Computed values

Crystal; Space group; System; Method; Volume [Å3/atom]
MoWGe4; Cmmm; -; MACE-MPA-0 (machine-learned potential); 16
InSH; Pm; -2% uniaxial strain along [001]; PET-MAD-S 1.6+D3(BJ) (machine-learned potential); 21
Cu4Pb4TeSSe4; P-1, #2; biaxial ε∥ = -2.4%, (100) plane; PBEsol; 22
PdK2H3Cl; Amm2, #38; -; PBEsol; 19
FePt2 intermetallic; I41/amd, #141; ferromagnetic; PBEsol; 14
Bi4SeTe5; Imm2, #44; -; SevenNet-l3i5 (machine-learned potential); 34
CdGeN2; R-3m, #166; -; PET-OMat-S (machine-learned potential); 17
Ba3ZnAs2O; P4/mmm; at 2 GPa; PBEsol; 31
CaRh2O6; P-31m; -; r2SCAN; 13
MAX-phase GaV2C; -; biaxial ε∥ = +2.4%, (10-10) plane; MACE-MPA-0 (machine-learned potential); 12
CoPtAl2 intermetallic; P21, #4; ε_[100] = +0.75%, uniaxial; PET-OMat-S (machine-learned potential); 14
yttrium germanide (YGe2); I41/amd, #141; -; HSE06; 22